At the GGA-PBEsol level, C15 CaPd2 (Fd-3m) shows a phonon-limited resistivity at 300 K along the best direction of 17.84 μΩ cm, a ratio of the highest to the lowest resistivity by direction of 1.00, a phonon-limited resistivity at 77 K by Ziman's formula of 3.49 μΩ cm, a rise of the phonon-limited resistivity with temperature at 300 K of 0.348 % per K, a Drude lifetime of the electrons at 300 K of 16.6 fs and a plasma energy in PBEsol of 4.07 eV.